Compound, Symmetry, System, Theory, Remark, Result
SiCl3CH2CHCH2 dissociation into CH2CHCH2 and SiCl3 on the Si-terminated (011) surface of PtSi (lattice axes b < a < c), -, -, RPBE//rev-vdW-DF2, "a lower path, on which other bonds change too, may exist", Ea from the adsorbed reactant 1.65 eV; transition-state energy referenced to the vapor-phase reactant 0.91 eV
3C-silicon carbide, "F-43m, no. 216", "substitutional Ta on the Si site (TaSi), global-minimum configuration found for each charge state", HSE06, not checked against measurements, "variation in defect formation energy with Fermi level at the top of the valence band, charge state +1, isotropic volume change of -1.5% 163 meV; variation in defect formation energy with Fermi level at the top of the valence band, charge state +1, isotropic volume change of +1.5% -157 meV; ΔE_form (-2% biaxial strain, (001) plane, q = +1, EF at VBM) 358 meV; ΔE_form (+2% biaxial strain, (001) plane, q = +1, EF at VBM) -141 meV; change in defect formation energy at -1% strain under uniaxial stress along [110], charge state +1, Fermi level at the VBM 141 meV; change in defect formation energy at +1% strain under uniaxial stress along [110], charge state +1, Fermi level at the VBM -38 meV"
Hf_Sc defect 2.6 Å beneath the Al/Sc-terminated (111) surface of Al3Sc, -, -, r²SCAN+rVV10 on rescaled rev-vdW-DF2 geometries, the same calculation in rev-vdW-DF2 missed its lab check on pure metals, substitution energy of Hf for Sc relative to bulk Hf and bulk Sc 0.09 eV; segregation energy relative to the equivalent site 4.9 Å below the surface (negative if this site is favored) -0.01 eV
H-covered Si(100)-p(2×1) with all dimers doubly occupied (one H per dimer Si), -, "O atom (in C10H14IrO4; bonded to C and Ir; one of 4 alike) of the adsorbed product of the step Si-H* + Ir(acac)3 → Si-Ir(acac)2* + Hacac, adsorption density 0.85 nm⁻²", HSE06 ΔSCF on r²SCAN+rVV10 geometries, "not checked against measurements; the product may have lower forms; less sure, as electrons probably drifted into a level that the hole pulls down", core-level O 1s binding-energy shift (relative to O bonded to C and Ir in gaseous Ir(acac)3) -0.09 eV
amorphous SiO2 with a surface OH concentration of 4.1 × 10¹⁴ cm⁻², -, "etch step (*O)SiF3 + MeOH(g) → *OH + SiF3(OCH3)(g) (MeOH breaking the last Si-O back bond; once the site has reacted with 2 HF), Si site with initial Si-F bond lengths of 1.56, 1.57 and 1.57 Å and Si-O of 1.60 Å, cleavage of the 1.60 Å bond, 1.45 nm² surface cell", rev-vdW-DF2//r²SCAN+rVV10, "not checked against measurements; a better way to the gas may need less; one patch of a glass that a learned potential made; one site of one small amorphous model; the surface is metastable, as it has a lower form", desorption energy of the gas-phase product 0.61 eV
gas-phase reaction CH3C(O)OH + cyclo[OSiH2OSiH2OSiH2OSiH2] → CH3C(O)OSiH2OSiH2OSiH2OSiH2OH, -, second reactant: a molecular model of a siloxane ring of four Si; surface modeled: silica, transition-state theory with Eckart tunneling on ωB97M-V//ωB97X-D3(BJ), not checked against measurements, log₁₀ of the rate coefficient in cm³ molecule⁻¹ s⁻¹ at 100 °C in the high-pressure limit -22.5; log₁₀ of the rate coefficient in cm³ molecule⁻¹ s⁻¹ at 200 °C in the high-pressure limit -21.1; log₁₀ of the rate coefficient in cm³ molecule⁻¹ s⁻¹ at 300 °C in the high-pressure limit -20.1; log₁₀ of the rate coefficient in cm³ molecule⁻¹ s⁻¹ at 400 °C in the high-pressure limit -19.3
gaseous tetraisopropoxozirconium (Zr(OiPr)4), -, "Zr atom (bonded to 4 O), isolated molecule", RPBE ΔSCF on r²SCAN+rVV10 geometries, "its lab check passed, but lacked some of these elements; its calibration, in a metal, may not carry over; less sure for a transition metal in a compound", "Zr 3d5/2 ionization potential (IP, relative to vacuum, aligned to one experimental line) 186.30 eV"
monoclinic hafnium dioxide, "P21/c, no. 14", "substitutional Ta on the Hf site (TaHf), charge state +1, free-carrier scattering neglected, defect concentration 1 × 10²⁰ cm⁻³", PBEsol (partly with r²SCAN force constants) + T-matrix and Boltzmann transport, the same calculation in r2SCAN missed its lab check on dopants that give free carriers; the change in the bonds probably reaches beyond the atoms calculated; the host's anharmonic force constants fit less well than usual, average phonon-defect scattering rate at 1.5 THz due to the mass difference only 0.00027 ns⁻¹; average phonon-defect scattering rate at 2 THz due to the mass difference only 0.0011 ns⁻¹; average phonon-defect scattering rate at 3 THz due to the mass difference only 0.0092 ns⁻¹; average phonon-defect scattering rate at 4 THz due to the mass difference only 0.027 ns⁻¹; average phonon-defect scattering rate at 6 THz due to the mass difference only 0.034 ns⁻¹; average phonon-defect scattering rate at 8 THz due to the mass difference only 0.0073 ns⁻¹
gas-phase dissociation GeH2Ph⁺ → GeH2 + Ph⁺, -, -, ωB97M-V//ωB97X-D3(BJ), not checked against measurements, ΔE of dissociation at 0 K 3.89 eV
O diffusion along the Σ3(111)[1-10] symmetric tilt GB in fcc Cu, -, -, RPBE, the same calculation in r2SCAN missed its lab check, "sum of migration energy along [1-10] and any defect formation energy 0.52 eV; sum of migration energy along [11-2] and any defect formation energy 0.52 eV; activation energy in the easiest direction minus the bulk value 0.05 eV; activation energy in the easiest direction minus the bulk value, plus the segregation energy -0.03 eV"
amorphous In-Ga-Zn oxide (In:Ga:Zn = 5:1:3), -, "O atom (bonded to 1 In, 1 Ga and 2 Zn; 3.08 Å from the defect) at interstitial H (charge -1; as H on metal; nearest metals Zn at 1.7 Å, Ga at 1.7 Å, Zn at 2.8 Å, Zn at 2.9 Å and Ga at 3.1 Å)", LAK on r²SCAN geometries, such values missed their lab check; a learned potential made the glass; usually not the lowest form at this charge; includes a lasting rearrangement of the glass, ¹⁷O quadrupole coupling constant (C_Q) 2.10 MHz
a-InGaZnO (In:Ga:Zn = 4:2:3), -, "O atom (bonded to 2 In and 1 Zn; to 2 In and 2 Zn without the defect; 2.73 Å from the defect) at an O vacancy holding two H (charge +2; as one H on metal and a hydroxyl; the missing O was bonded to 3 In; nearest metals In at 2.1 Å, In at 2.5 Å, Zn at 2.8 Å, In at 2.9 Å and Zn at 3.4 Å)", LAK on r²SCAN geometries, such values missed their lab check; a learned potential made the glass, ¹⁷O quadrupole coupling constant (C_Q) 3.75 MHz
the reaction CH2NH* → CH2N* + H* on Mo(111), -, -, rev-vdW-DF2, this method missed its lab check, Ea from the adsorbed reactant 1.08 eV; transition-state energy referenced to the vapor-phase reactant -1.31 eV
"wz-AlN with Y on 16.7% of all cation sites, added plane by plane to adjacent (0001) layers", -, "Al40Y8N48 cell at zero stress, most favorable ferroelectric switching path found without constraints in 48 formula units", HSE06 on r²SCAN+rVV10 geometries, -, calculated energy gap (at the transition state) 4.0 eV
gas-phase dissociative ionization e⁻ + InF3(py) → InF2(py)⁺ + F + 2 e⁻, -, py: pyridine, B2GP-PLYP-D3(BJ)//ωB97X-D3(BJ), not checked against measurements, thermochemical threshold at 0 K 11.66 eV
amorphous InGaZnO4 quenched at 3 K/ps, -, "O atom (bonded to 2 In and 2 Zn; 3.24 Å from the defect) at interstitial H (charge +1; as a hydroxyl; nearest metals Zn at 2.3 Å, Ga at 2.4 Å, In at 2.5 Å, In at 2.8 Å and Zn at 3.0 Å)", r2SCAN, "such values missed their lab check; a learned potential made the glass; includes a lasting rearrangement of the glass; the sign means little, as η is near 1", ¹⁷O quadrupole coupling constant (C_Q) -2.11 MHz; electric field gradient asymmetry parameter 0.95
gas-phase reaction BMe2(NH2) → BMe(NH2) + Me, -, -, ωB97M-V//PBE0-D3(BJ), not checked against measurements, "bond dissociation enthalpy, ΔH_298 441.6 kJ mol⁻¹; free energy change ΔG for the reaction at 298 K, 1 bar 392 kJ mol⁻¹; free energy change ΔG for the reaction at 500 K, 1 bar 357 kJ mol⁻¹; free energy change ΔG for the reaction at 700 K, 1 bar 323 kJ mol⁻¹"
CH3CHCH2/Ir(211) adsorption system, -, -, r²SCAN+rVV10//rev-vdW-DF2, the same calculation in rev-vdW-DF2 missed its lab check, "surface binding energy of the adsorbate, Eb (negative if bound) -2.28 eV; ΔEf [CH4(g)/H2(g) reference] 0.89 eV"
cubic aluminum antimonide, -, "substitutional Si on the Sb site (SiSb), q = -1", HSE06, -, onsite force constant Φii of the silicon atom along any direction 10.8 eV/Å²
an isolated pair of neutral O and Cd atoms, -, "lowest electronic state found, spin-unrestricted", scalar-relativistic r²SCAN, -, spin-squared expectation value ⟨S²⟩ at 1.8 Å 0.00; spin-squared expectation value ⟨S²⟩ at 2 Å 2.01
gas-phase reaction Fe(CO)3 → Fe(CO)2 + CO, -, -, ωB97M-V//PBE0-D3(BJ), this method missed its lab check; spin-contaminated, "bond dissociation enthalpy, ΔH_298 117.1 kJ mol⁻¹; free energy change ΔG for the reaction at 298 K, 1 bar 75 kJ mol⁻¹; free energy change ΔG for the reaction at 500 K, 1 bar 45 kJ mol⁻¹; free energy change ΔG for the reaction at 700 K, 1 bar 16 kJ mol⁻¹"
gas-phase reaction C6H5NH2 + cyclo[OSiH2OSiH2OSiH2] → C6H5NHSiH2OSiH2OSiH2OH, -, second reactant: a molecular model of a siloxane ring of three Si; surface modeled: silica, ωB97M-V//ωB97X-D3(BJ), -, Eckart tunneling correction factor for the highest transition state at 100 °C 1; Eckart tunneling correction factor for the highest transition state at 200 °C 1; Eckart tunneling correction factor for the highest transition state at 300 °C 1; Eckart tunneling correction factor for the highest transition state at 400 °C 1
gas-phase bond fission of ZrCl3 yielding ZrCl2 + Cl, -, -, r²SCAN-D4//ωB97X-D3(BJ), not checked against measurements, dissociation energy at 0 K 5.29 eV
gaseous SiF(SH)⁻, -, "doublet, anion of: fluoro(sulfanyl)silicon", ωB97X-D3(BJ), -, zero-point vibrational energy 0.294 eV
[Co(C4H5O6)(H2O)4]⁺ dissolved in water, -, "octahedral, quartet, ligand bound by 1 alcohol OH and 1 carboxyl O, protonated at alcohol O, carboxyl O and coordinated alcohol O; ligand, in any protonation state: L-tartrate", ωB97M-V/SMD//B3LYP-D4 with no outer waters, -, WBI(Co–O_carboxyl) 0.20; Wiberg bond order from Co to the ligand's alcohol OH 0.14; lowest Co–OH2 Wiberg bond index 0.15; highest WBI among the Co–H2O bonds 0.17
Mg_Si at the Σ11 (113)[1-10] symmetric tilt grain boundary in CaF2-type CoSi2, -, "X_Si substitutional at the GB, distance to GB plane 2.4 Å, one X atom per 0.94 nm²", r2SCAN, not checked against measurements, "solute binding energy relative to a substitutional site in bulk CoSi2, negative if bound -0.93 eV"
RhCl(CO)2/Rh(211) adsorption system, -, -, detailed balance with unit sticking on optB88-vdW//rev-vdW-DF2, "the same calculation in rev-vdW-DF2 missed its lab check on binding energies; some starts fell apart, so it may be short-lived", log10 of the desorption rate constant in s⁻¹ at 200 °C -27.6; log10 of the desorption rate constant in s⁻¹ at 300 °C -19.8; log10 of the desorption rate constant in s⁻¹ at 400 °C -14.3
Al7ScN8, "Cm, no. 8", "substitutional Ti on the Sc site (TiSc), alloy with ordered site occupancies", r2SCAN, -, nearest-neighbor Ti-N distance (charge state -1) 2.04 Å; off-center displacement of Ti (charge state -1) 0.20 Å
"Ti–As pair (neutral atoms, isolated)", -, "lowest state found, classical two-body scattering using the repulsive portion of V(R), COM collision energy", scalar-relativistic r²SCAN, not checked against measurements, momentum-transfer cross section at 100 eV 3.79 Å²; momentum-transfer cross section at 300 eV 2.30 Å²; momentum-transfer cross section at 1000 eV 1.15 Å²; momentum-transfer cross section at 3000 eV 0.576 Å²
amorphous In-Ga-O with In:Ga = 1:2, -, "O atom (bonded to 2 In and 1 Ga; to 2 In and 2 Ga without the defect; 3.52 Å from the defect) at an O vacancy holding one H (charge -1; as H on metal; the missing O was bonded to 4 In; nearest metals In at 2.0 Å, In at 2.1 Å, In at 2.2 Å, In at 2.8 Å and Ga at 3.3 Å)", r2SCAN, "not checked against measurements; a learned potential made the glass; metals trap two of the electrons, and in HSE06 such forms are almost never as stable as charge +1; without the cell's charged background, about 0.2 eV higher per unit of positive charge; with the core hole its sign may differ", "initial-state O 1s binding energy relative to the average for oxygen in the defect-free film -0.23 eV; O 1s binding energy shift in the initial-state approximation, relative to the same atom without the defect -0.47 eV"
(21-30)-oriented 180° domain wall in GaN with the wurtzite structure, -, "IDB* model, kink interval 2½ cells, step mechanism: kink motion, biaxial strain (in the plane perpendicular to the polarization axis): +1%", r2SCAN, not checked against measurements, EDW 345.3 mJ/m²; domain-wall migration barrier per unit area 193.0 mJ/m²; polarization jump across the domain wall 259.6 μC/cm2
bare anatase TiO2(101), -, "ordered monolayer of the thiol C12H26S (R-SH → RS* + H*, R = dodecyl, H* on a surface anion), 2.58 molecules per nm², 1 per cell", rev-vdW-DF2, "this kind of calculation missed its lab check; protons moved, so the layer isn't quite the equation's product", "SAM thickness (uncoated surface's top atom to molecules' top atom, H atoms excluded) 8.6 Å"